Calculated properties

[optB88-vdW on rev-vdW-DF2 geometries] bare Al(111), ordered monolayer of the thiol C12H26S (R-SH → RS* + ½ H2, R = dodecyl), 3.63 molecules per nm², 1 per cell (remark: this kind of calculation missed its lab check; such changes were mostly too negative; noisy by about 0.05 eV; a thicker slab binds a little more weakly): work function shift ΔΦ on coating = -0.80 eV